DFT results

We ran DFT (PBEsol) on W substituting for Ta at a ⟨100⟩ edge dislocation in Ta (Im-3m) (Burgers vector b = ⟨100⟩, ξ = ⟨011⟩, glide on (011), linear defect density of 1 per 9.3 Å) and found that its dNN(W) at the dislocation core is 2.62 Å, its q_Löwdin(W) at the dislocation core is 0.06 e, its lowest-energy site to core center distance is 1.2 Å and its percentage excess in Voronoi volume at its preferred site in the pristine core is -9.6 %.
When W on Al's site at the 1/2⟨110⟩ 60° dislocation in Al (Fm-3m) (Burgers vector 1/2⟨110⟩, line along ⟨110⟩, glide plane (111), one defect per 8.5 Å of line) is calculated with DFT (PBEsol), the dNN(W) at the dislocation core is 2.67 Å, the q_Löwdin(W) at the dislocation core is 0.05 e, the lowest-energy site to core center distance is 1.0 Å and the percentage excess in Voronoi volume at its preferred site in the pristine core is -1.8 %.